HSE06 on r2SCAN geometries run on non-crystalline InGaZnO₄ formed by cooling at 3 kelvin per picosecond, Zn atom (bonded to 4 O; to 5 O without the defect; 2.32 Å from the defect) at an O vacancy (charge 0; the missing O was bonded to 1 In, 1 Ga and 2 Zn; nearest metals Zn at 1.7 Å, Ga at 1.8 Å, Zn at 2.3 Å, In at 2.4 Å and Zn at 2.9 Å) (remark: such values missed their lab check; a learned potential made the glass) finished: C_Q (e²qQ/h) of ⁶⁷Zn = 20.5 MHz